Computed values

Mo4SSeTe6 in Pm by rev-vdW-DF2 → shear modulus (Hill average) 31.01 GPa, Young's modulus (Hill average) 74.45 GPa, Poisson's ratio (Hill average) 0.200